Calculated properties

When Al on Si's site next to Zr on Si's site in alpha-quartz SiO2 in P3221 (net spin 2 μB at charge +1 and 1 μB at charge 0, in a metastable form at charge 0) is calculated with HISS (remark: it has rearranged away from the named sites; the same atoms are lower as another defect; one vibration describes it poorly; such values missed their lab check), the effective phonon energy at charge +1, +1/0 configuration coordinate is 32 meV, the Huang–Rhys factor in charge state 0, starting from the geometry of charge state +1 is 73 and the effective phonon energy at charge 0, +1/0 configuration coordinate is 33 meV.

We ran r2SCAN on Ba on Zr's site in monoclinic ZrO2 in P21/c (net spin 1 μB at charge +1 and 0 μB at charge 0) (remark: the same atoms are lower as another defect; such values missed their lab check) and found that its effective phonon energy at charge +1, +1/0 configuration coordinate is 30 meV, its reorganization energy in charge state 0, from the optimized geometry of charge state +1 is 1.22 eV, its Huang–Rhys factor in charge state 0, starting from the geometry of charge state +1 is 29, its effective phonon energy at charge 0, +1/0 configuration coordinate is 37 meV and its full width at half maximum of the emission band at 0 K for electron capture at charge +1 is 0.61 eV.

We ran HSE06 on Si replacing P in GaP (total magnetic moment 1 μB for q = 0 and 0 μB for q = -1) (remark: such values missed their lab check) and found that its effective phonon energy at charge 0, 0/-1 configuration coordinate is 18 meV, its reorganization energy in charge state -1, from the optimized geometry of charge state 0 is 0.15 eV, its Huang–Rhys factor in charge state -1, starting from the geometry of charge state 0 is 5.4, its effective phonon energy at charge -1, 0/-1 configuration coordinate is 26 meV and its full width at half maximum of the emission band at 0 K for electron capture at charge 0 is 0.17 eV.

We ran r2SCAN on C on Si's site next to Hf on Si's site in beta-Si3N4 in P63/m (net spin 1 μB at charge -1 and 0 μB at charge -2) (remark: it has rearranged away from the named sites; one vibration describes it poorly; such values missed their lab check) and found that its effective phonon energy at charge -1, -1/-2 configuration coordinate is 70 meV, its Huang–Rhys factor in charge state -2, starting from the geometry of charge state -1 is 29 and its effective phonon energy at charge -2, -1/-2 configuration coordinate is 53 meV.

When Sc replacing B in c-BAs (total magnetic moment 1 μB for q = +1 and 0 μB for q = 0) is calculated with DD-r²SCAN (remark: it has rearranged away from the named sites; such values missed their lab check), the effective phonon energy at charge +1, +1/0 configuration coordinate is 16 meV, the reorganization energy in charge state 0, from the optimized geometry of charge state +1 is 0.42 eV, the Huang–Rhys factor in charge state 0, starting from the geometry of charge state +1 is 23, the effective phonon energy at charge 0, +1/0 configuration coordinate is 18 meV and the full width at half maximum of the emission band at 0 K for electron capture at charge +1 is 0.10 eV.

We ran HISS on a vacancy on the Hf sublattice complexed with W replacing Hf in monoclinic HfO2 (total magnetic moment 0 μB for q = 0 and 1 μB for q = -1) (remark: one charge is never the lowest (negative U); one vibration describes it poorly; such values missed their lab check) and found that its effective phonon energy at charge 0, 0/-1 configuration coordinate is 65 meV, its Huang–Rhys factor in charge state -1, starting from the geometry of charge state 0 is 90 and its effective phonon energy at charge -1, 0/-1 configuration coordinate is 34 meV.

We ran HSE06 on Sn replacing Ti in anatase (TiO2) (total magnetic moment 1 μB for q = +1 and 0 μB for q = 0) (remark: such values missed their lab check) and found that its effective phonon energy at charge +1, +1/0 configuration coordinate is 38 meV, its reorganization energy in charge state 0, from the optimized geometry of charge state +1 is 1.33 eV, its Huang–Rhys factor in charge state 0, starting from the geometry of charge state +1 is 28, its effective phonon energy at charge 0, +1/0 configuration coordinate is 42 meV and its full width at half maximum of the emission band at 0 K for electron capture at charge +1 is 0.61 eV.

We ran r2SCAN on N replacing O in cubic Y2O3 in Ia-3 (total magnetic moment 2 μB for q = +3 and 1 μB for q = +2) (remark: it has rearranged away from the named sites; one charge is never the lowest (negative U); such values missed their lab check) and found that its effective phonon energy at charge +3, +3/+2 configuration coordinate is 36 meV, its reorganization energy in charge state +2, from the optimized geometry of charge state +3 is 1.18 eV, its Huang–Rhys factor in charge state +2, starting from the geometry of charge state +3 is 29, its effective phonon energy at charge +2, +3/+2 configuration coordinate is 36 meV and its full width at half maximum of the emission band at 0 K for electron capture at charge +3 is 0.55 eV.